Calculated properties

crystal & space group & case & experiment & method & remark & result \\
\hline
hexagonal Zr5CuPb3 & P63/mcm, No. 193 & biaxially strained by +1% in the (0001) plane & - & DFT (PBE) & - & volume 22 Å3/atom \\
orthorhombic In2GaPAs2 & Imm2, No. 44 & - & - & DFT (PBE) & - & volume 26 Å3/atom \\
monoclinic ScAlO3 & C2/m, No. 12 & - & ScAlO3 (perovskite, Pnma): density = 4.28 g/cm³ & DFT (PBEsol) & - & a-axis lattice constant 12.59 Å; lattice constant b 3.116 Å; lattice parameter c 5.840 Å; calculated density 3.551 g cm⁻³; average nearest-neighbor distance 1.829 Å; ∠(a, c) of the conventional cell 101.8 ° \\
LaMoN3 & P4mm & - & - & PET-OMat-S (machine-learned potential) & - & ΔHf -1.0 eV/atom \\
tetragonal HfZrSi2O8 & I-4m2, No. 119 & biaxially strained by +0.8% in the (001) plane & - & DFT (PBE) & - & volume 11 Å3/atom \\
CsKF2 & R-3m & at 2 GPa & - & DFT (PBEsol) & - & a-axis lattice constant 3.888 Å; lattice parameter c 19.33 Å; calculated density 4.135 g cm⁻³; average nearest-neighbor distance 2.710 Å; average distance from the F site to its 6 nearest neighbors 2.767 Å \\
monoclinic GeSi2N4 & P21/m, No. 11 & - & - & LAK & - & computed smallest direct gap 4.548 eV \\
orthorhombic W3Ta3PtAg & Pmmm, No. 47 & biaxially strained by -2.25% in the (001) plane & - & EAM (force field) & doubtful: it relaxed to a cell whose proportions differ from the given one's by over 8% & strain energy Es 20.77 meV per atom; average in-plane stress (tensile positive) -8.986 GPa \\
cubic Na3TaS4 & I-43m, No. 217 & - & - & r2SCAN meta-GGA & - & average electron effective mass 1.26 m_e \\
orthorhombic ordered CdSe0.75Te0.25 & Pmm2, No. 25 & in the Hg4Se3Te lattice & - & DFT (PBEsol) & - & bulk modulus 44 GPa \\
MnV3F14 & C2/m & - & - & r2SCAN meta-GGA & - & magnetic moment per atom 0.2 μB per atom \\
rhombohedral In3Te4 & R-3m, No. 166 & biaxially strained by +1.6% in the (0001) plane & - & DFT-LDA & - & volume 30 Å3/atom \\
tetragonal GaAl2SbAs2 & I-4m2, No. 119 & - & - & DFT-LDA & - & softest optical mode frequency at q = 0 (negative if unstable) 65.26 cm⁻¹ \\
orthorhombic Au4PbSnP4 & Amm2, No. 38 & biaxially strained by -0.75% in the (001) plane & - & DFT (PBE) & doubtful & N(EF) 0.337 states/eV per atom \\
CdGePAs & R3m & - & - & SevenNet-l3i5 (machine-learned potential) & - & ΔHf 0.1 eV/atom \\
NaLiAl2O4 & Pc & -1% biaxial strain in the (100) plane & - & HSE06@PBE & - & computed smallest direct gap 6.121 eV \\